First-principles data

At the r²SCAN level, Mg3Cd3S4Se2 (P3m1) (+3% biaxial strain in the (0001) plane) shows a hole effective mass mh* harmonically averaged over directions of 0.561 m0, a strain energy Es of 11.99 meV atom⁻¹ and a mean in-plane stress σ∥ (positive = tensile) of 2.555 GPa.